Computed values

| Crystal | System | Functional | Remark | Stable charge with the Fermi level at the VBM of amorphous InGa3Zn2O8 [e] | Stable charge with the Fermi level at the CBM of amorphous InGa3Zn2O8 [e] |
|---|---|---|---|---|---|
| O_i near the a-Al₂O₃/a-InGa₃Zn₂O₈ interface | 2.9 Å from interface 2 in a-Al₂O₃, bonded to 4 Al for q = +2 and to 3 Al for q = -2 | r2SCAN | one site in one model; shallow levels aren't counted | 0.00 | -2 |
| N-decorated O vacancy near the interface of amorphous HfO₂ on amorphous InGa₃Zn₂O₈ | at a depth of 6.3 Å in amorphous InGa₃Zn₂O₈ from interface 1 | HISS | one site in one model; shallow levels aren't counted | 1 | -1 |